| Compound | Symmetry | Method | net magnetic moment μ [μB/atom] |
|---|---|---|---|
| Fe11Ni9Si12 | Amm2 | r2SCAN | 0.00 |
| RbBeSb | No. 64 | r2SCAN | 0.00 |
| bismuth sesquioxide | No. 15 | r2SCAN | 0.00 |
| zirconium monoboride | No. 62 | r2SCAN | 0.00 |
| PtAlCrSe4 | No. 115 | r²SCAN+rVV10 | 0.21 |
| SrGaO | No. 11 | r2SCAN | 0.00 |
| In2SnO5 | No. 194 | r²SCAN+rVV10 | 0.00 |
| TaFeCoAl | No. 216 | r2SCAN | 0.00 |
| BaCuCl4 | No. 36 | r²SCAN+rVV10 | 0.00 |
| BiSc3Te6 | No. 123 | r²SCAN+rVV10 | 0.00 |
| Ca2CuIn | No. 139 | r2SCAN | 0.00 |
| Cu2SnTaTe5 | No. 81 | r²SCAN+rVV10 | 0.00 |
| ZnNiSb2S5 | No. 57 | r²SCAN+rVV10 | 0.00 |
| Ga2TeSe2 | I41md | r²SCAN+rVV10 | 0.00 |
| cotunnite-type manganous fluoride | No. 62 | r²SCAN+U | 0.00 |
| Au2IrWSe6 | P-1 | r²SCAN+rVV10 | 0.00 |
| Ba8MgCdSc2Ru2Mo2O24 | No. 25 | r²SCAN+U+rVV10 | 0.00 |
| Sc2MoO5 | P1 | r2SCAN | 0.25 |
| SrZrN2 | No. 187 | r2SCAN | 0.00 |
| MgMnO2 | I41/amd | r²SCAN+U | 0.00 |
| Mg2Sc2Te5 | No. 2 | r2SCAN | 0.00 |
| AlWO4 | P-1 | r2SCAN | 0.00 |
| Sc3Zr2Co4Pd6Al5 | No. 119 | r2SCAN | 0.00 |
| CuMnOSe | No. 164 | r²SCAN+rVV10 | 0.00 |